First-principles data

r2SCAN gives rhombohedral ScZr4B6C2 (R-3m) a compression modulus of 223 GPa. r²SCAN+rVV10 gives rhombohedral Au3NbTe3Se (R3m) an atomic volume of 26.4 Å³ per atom. r2SCAN gives orthorhombic BeSiSb2 (Pna21) a mass per unit volume of 4.75 g cm⁻³, an E_compound − E_competing phases of 46 meV atom⁻¹ and a cohesive energy of 3.35 eV per atom. HSE06 predicts that trigonal BaCu2SnTe4 (P3121) has a theoretical E_g (direct) of 1.17 eV.